Br substituting for N in free-standing single-layer h-BN
functional: rev-vdW-DF2
remark: a lower bound, as the guest's own compounds aren't counted; not checked against measurements
formation energy when neutral (B-rich, with Br from solid Br): 2.70 eV
formation energy when neutral (N-rich, with Br from solid Br): 5.25 eV

monoclinic HfO2 (P21/c), La on Hf's site, charge 0, spin 1/2, about C1 symmetry, nucleus: O with 2 Hf at 2.04 to 2.10 Å, 1 O at 2.10 Å and 1 La at 2.36 Å, with the most spin
functional: r2SCAN on HSE06 geometries
quadrupole coupling eQVzz/h of ¹⁷O: -7.37 MHz
net spin on the atom (in its Voronoi cell): 0.460 electrons

splitting of chemisorbed TiI3 into adsorbed TiI2 and an iodine adatom on Si-terminated C54-type TiSi2(111)
functional: optB88-vdW//rev-vdW-DF2
remark: this method puts whole depositions too far uphill
reaction energy (each species adsorbed separately): 0.04 eV

amorphous In-Ga oxide (In:Ga = 1:5), O atom (bonded to 1 In and 3 Ga; 2.81 Å from the defect) at an O vacancy (charge 0; the missing O was bonded to 3 Ga; nearest metals Ga at 1.5 Å, Ga at 1.6 Å, Ga at 2.3 Å, In at 3.1 Å and Ga at 3.4 Å)
functional: HSE06 on r2SCAN geometries
remark: such values missed their lab check; a learned potential made the glass
quadrupole coupling C_Q of ¹⁷O: -0.84 MHz

hydroxylated α-Al2O3(0001) (15.3 bridging OH/nm²), band of the antisymmetric C-H stretch of CH3 bonded to Si (6 modes per cell) at the reacting site after the step O-H* + SiMe3(NMe2) → O-SiMe3* + HNMe2, 1.4 nm² cell
functional: r2SCAN+rVV10
remark: such values missed their lab check in r2SCAN+rVV10; the product may have lower forms
harmonic wavenumber (intensity-weighted mean): 3087 cm-1
anharmonic wavenumber (Morse estimate): 2958 cm-1
harmonic wavenumber with D in place of H: 2283 cm-1

S diffusion along the coincidence interface of Cu(111) with β-Si3N4(0001), matched at 9:1 surface cells, rotated by 0°, Si3N4 strained by -0.3% and -0.3%
functional: RPBE
remark: the same calculation in r2SCAN missed its lab check; an idealized interface
energy of the substitutional S above the most stable state of S there: 0.00 eV
energy of the pair of substitutional S and a vacancy on Cu sites above the most stable state of S there: 0.10 eV
energy of the S interstitial or interstitialcy above the most stable state of S there: 0.20 eV

low-density non-crystalline InGaZnO4 (mass density 5.24 g/cm³), O atom (bonded to 2 In and 1 Zn; to 2 In and 2 Zn without the defect; 2.39 Å from the defect) at an O vacancy holding one H (charge -1; as H on metal; the missing O was bonded to 2 In and 1 Zn; nearest metals In at 1.6 Å, In at 1.8 Å, Zn at 2.2 Å, Zn at 2.6 Å and In at 3.4 Å)
functional: HSE06 on r2SCAN geometries
remark: such values missed their lab check; a learned potential made the glass; metals trap two of the electrons, and in HSE06 such forms are almost never as stable as charge +1
quadrupole coupling C_Q of ¹⁷O: 3.70 MHz

clean Si(001)-2×1, band of the scissor of PH2 bonded to Si (one mode per cell) at the reacting site after the step PH3(g) → PH2* + H* (at the two atoms of one dimer (bare Si and bare Ge)), 2.4 nm² cell
functional: rev-vdW-DF2
remark: not checked against measurements; the product may have lower forms
infrared intensity (per cell, field normal to the surface): 1.4 km/mol